Simulation summary

Mn2Al in I4/mmm, +0.5% biaxial strain in the (110) plane; GGA-PBEsol; volume 11.3 A^3/atom
Nb5Mn4Co in P4/mmm; r²SCAN; volume 14.3 A^3/atom